DFT results

| compound | symmetry | system | theory | cell volume per atom [Å3/atom] |
|---|---|---|---|---|
| HfZr3CN3 | R3m, No. 160 | biaxial ε_∥ = +2.4%, (0001) plane | PET-MAD-S 1.6 (machine-learned potential) | 12.7 |
| AgBSi | P6_3/mmc, No. 194 | - | DFT (PBEsol) | 13.7 |